| Compound | Space group | Functional | Result |
|---|---|---|---|
| MoFeGa | P-62m | r2SCAN meta-GGA | shortest Fe–Ga bond length 2.49 Å; shortest Mo–Fe bond length 2.55 Å |
| Pd₂MnO₆ | #58 | HSE06 hybrid DFT | theoretical minimum vertical gap between the valence and conduction bands 1.34 eV |